DFT results

harmonic transition-state theory on rev-vdW-DF2 run on elementary step HF* → F* + H* on the Si-terminated NbSi₂(101̄2) surface bearing 16.3 pre-adsorbed F per nm², in-plane cell area 1.53 nm² (remark: this method missed its lab check on clean surfaces' barriers; the layer has a lower arrangement that the search missed; the barrier may be too high, as the path starts above the reactants' lowest state; the surface itself rearranges; the layer rearranges into a higher form than its reference, and a lower one may exist; may include a further rebuilding of the surface) finished: log10 of the unblocked reaction probability per gas-surface encounter at 300 °C (no blocking by the layer) = -10.3
harmonic transition-state theory on optB88-vdW//rev-vdW-DF2 run on the reaction Rh(CH2CHCH2)(CO)2* → Rh(CH2CHCH)(CO)2* + H* on Al/Rh-terminated RhAl(110) precovered with 4.0 C2H5 per nm², 1.01 nm² cell (remark: the same calculation in rev-vdW-DF2 missed its lab check on clean surfaces' barriers; the barrier may be too high, as the path starts above the reactants' lowest state; the layer rearranges into a higher form than its reference, and a lower one may exist; may be too fast, as any rise to the separated fragments isn't counted) finished: log10 of the unblocked reaction probability per gas-surface encounter at 300 °C (no blocking by the layer) = -0.5
harmonic transition-state theory on RPBE//rev-vdW-DF2 run on the reaction RhCl(CO)2* → Rh(CO)2* + Cl* on Rh(111) precovered with 6.0 CH3 per nm², 1.01 nm² cell (remark: the layer rearranges into a higher form than its reference, and a lower one may exist; the search may have missed a lower arrangement of the layer; any barrier to entering the layer is left out; may be too fast, as any rise to the separated fragments isn't counted) finished: log10 of the unblocked reaction probability per gas-surface encounter at 300 °C (no blocking by the layer) = -0.2
harmonic transition-state theory on r2SCAN+rVV10//rev-vdW-DF2 run on SiH₄* → SiH₃* + H*, Ru(0001), 3.1 Me-amd nm⁻² precoverage, 1.59 nm² cell, Me-amd: N,N'-dimethylacetamidinate (remark: the same calculation in rev-vdW-DF2 missed its lab check on clean surfaces' barriers; any barrier to entering the layer is left out) finished: log10 of the unblocked reaction probability per gas-surface encounter at 300 °C (no blocking by the layer) = 0.0
harmonic transition-state theory on optB88-vdW//rev-vdW-DF2 run on the reaction MoF5* → MoF4* + F* on Mo(110) precovered with 10.7 H per nm², 1.12 nm² cell (remark: the same calculation in rev-vdW-DF2 missed its lab check on clean surfaces' barriers; may be too fast, as any rise to the separated fragments isn't counted) finished: log10 of the unblocked reaction probability per gas-surface encounter at 300 °C (no blocking by the layer) = 0.0
harmonic transition-state theory on rev-vdW-DF2 run on reaction SiH3N(CH3)2* → N(CH3)2* + SiH3* on Si-terminated IrSi(011) (axes b < a < c) precovered with 2.5 CH2CHCH2 per nm², in-plane cell area 1.57 nm² (remark: this method missed its lab check on clean surfaces' barriers; the layer rearranges into a higher form than its reference, and a lower one may exist; the path may rise further; any barrier to entering the layer is left out; only an estimate, as no saddle converged; may be too fast, as any rise to the separated fragments isn't counted) finished: log10 of the unblocked reaction probability per gas-surface encounter at 300 °C (no blocking by the layer) = -5.9
harmonic transition-state theory on rev-vdW-DF2 run on dissociation of adsorbed HCHO into CH₂* and O* on Ir(111) bearing 1.9 hexafluoroacetylacetonate per nm², 1.61 nm² cell, hfac: hexafluoroacetylacetonate (remark: this method missed its lab check on clean surfaces' barriers; any barrier to entering the layer is left out) finished: log10 of the unblocked reaction probability per gas-surface encounter at 300 °C (no blocking by the layer) = -5.8
harmonic transition-state theory on optB88-vdW//rev-vdW-DF2 run on reaction Co(tmeda)Cl2* → Co(CH3N(CH2)CH2CH2N(CH3)CH3)Cl2* + H* on Co/Si-terminated CoSi(100) precovered with 2.6 N(CH3)2 per nm², 1.56 nm² cell, tmeda: tetramethylethylenediamine (remark: the same calculation in rev-vdW-DF2 missed its lab check on clean surfaces' barriers; the barrier may be far too high, as the path may not begin at the reactant's lowest pose; any barrier to entering the layer is left out; may be too fast, as any rise to the separated fragments isn't counted) finished: log10 of the unblocked reaction probability per gas-surface encounter at 300 °C (no blocking by the layer) = -2.2
harmonic transition-state theory on optB88-vdW//rev-vdW-DF2 run on HI(ads) → H(ads) + I(ads) on Al/Ir-terminated IrAl(110) with a preadsorbed I coverage of 4.9 nm⁻², in-plane cell area 1.02 nm² (remark: the same calculation in rev-vdW-DF2 missed its lab check on clean surfaces' barriers; any barrier to entering the layer is left out) finished: log10 of the unblocked reaction probability per gas-surface encounter at 300 °C (no blocking by the layer) = 0.0
harmonic transition-state theory on rev-vdW-DF2 run on surface step Ni(CO)₄(ads) → Ni(CO)₃(ads) + CO(ads) on Al/Ni-terminated NiAl(110) with a preadsorbed C₂H₅ coverage of 4.3 nm⁻², in-plane cell area 0.94 nm² (remark: this method missed its lab check on clean surfaces' barriers; the layer rearranges into a higher form than its reference, and a lower one may exist; any barrier to entering the layer is left out; may be too fast, as any rise to the separated fragments isn't counted) finished: log10 of the unblocked reaction probability per gas-surface encounter at 300 °C (no blocking by the layer) = 0.0
harmonic transition-state theory on r2SCAN+rVV10//rev-vdW-DF2 run on reaction Ti(N(CH3)2)3(Cp)* → Ti(N(CH3)2)2(Cp)* + N(CH3)2* on Si-terminated C54-TiSi2(111) precovered with 8.8 Cl per nm², in-plane cell area 1.82 nm² (remark: the same calculation in rev-vdW-DF2 missed its lab check on clean surfaces' barriers; the surface itself rearranges; counts from the reactant's rearranged layer; the top may be too high, as its layer is in a higher form than the reactant's; may include a further rebuilding of the surface; any barrier to entering the layer is left out; may be too fast, as any rise to the separated fragments isn't counted) finished: log10 of the unblocked reaction probability per gas-surface encounter at 300 °C (no blocking by the layer) = -9.9
harmonic transition-state theory on RPBE//rev-vdW-DF2 run on surface step SiI₃OCH(CH₂N(CH₃)₂)(CH₃)* → dmap* + SiI₃* on the Ni/Si-terminated NiSi(010) surface (axes b < a < c), dmap: 1-dimethylamino-2-propoxide (remark: the path may rise further; it probably has a faster way to split; may include a sideways shift of the top layer, which this method favours; only an estimate, as no saddle converged) finished: log10 of the reactive uptake coefficient per gas-surface collision at T = 300 °C = -13.9
harmonic transition-state theory on rev-vdW-DF2 run on reaction Sc(MeCp)3* → Sc(MeCp)2* + (MeCp)* on Al/Sc-terminated Al3Sc(111) precovered with 2.0 (MeCp) per nm², in-plane cell area 2.03 nm² (remark: this method missed its lab check on clean surfaces' barriers; the barrier may be too high, as the path starts above the reactants' lowest state; the surface itself rearranges; the layer rearranges into a higher form than its reference, and a lower one may exist; any barrier to entering the layer is left out; no saddle, and the path may rise further; may be too fast, as any rise to the separated fragments isn't counted) finished: log10 of the unblocked reaction probability per gas-surface encounter at 300 °C (no blocking by the layer) = -3.6
harmonic transition-state theory on rev-vdW-DF2 run on reaction SiH₃N(CH₃)₂* → SiH₂N(CH₃)₂* + H* on Si-terminated TaSi₂(101̄2) precovered with 3.9 N(CH₃)₂ per nm², in-plane cell area 1.53 nm² (remark: this method missed its lab check on clean surfaces' barriers; the layer rearranges into a higher form than its reference, and a lower one may exist; any barrier to entering the layer is left out; no saddle, as the path falls straight to the products; may be too fast, as any rise to the separated fragments isn't counted) finished: log10 of the unblocked reaction probability per gas-surface encounter at 300 °C (no blocking by the layer) = -2.7
harmonic transition-state theory on RPBE//rev-vdW-DF2 run on SiH₂Cl₂* → SiH₂Cl* + Cl* over Si-terminated tetragonal WSi₂(112) in the presence of 4.8 CH₃ per nm², in-plane cell area 1.24 nm² (remark: the barrier may be too high, as the path starts above the reactants' lowest state; the layer rearranges into a higher form than its reference, and a lower one may exist) finished: log10 of the unblocked reaction probability per gas-surface encounter at 300 °C (no blocking by the layer) = -27.1
harmonic transition-state theory on RPBE//rev-vdW-DF2 run on reaction Cu(hfac)(cod)* → Cu(hfac)* + cod* on Al-terminated θ-CuAl2(001) precovered with 21.9 Cu per nm², 1.83 nm² cell, cod: 1,5-cyclooctadiene, hfac: hexafluoroacetylacetonate (remark: the barrier may be far too high, as the path may not begin at the reactant's lowest pose; counts from the reactant's rearranged layer; the top may be too high, as its layer is in a higher form than the reactant's; the layer is metastable; only an estimate, as no saddle converged; may be too fast, as any rise to the separated fragments isn't counted) finished: log10 of the reactive uptake coefficient per gas-surface collision at T = 300 °C = -11.1